At the PBEsol level, AlScBiLaO6 (space group R3) shows a mixing energy relative to Bi2ScAlO6 and La2ScAlO6 in the R3 structure of 8.660 meV atom⁻¹.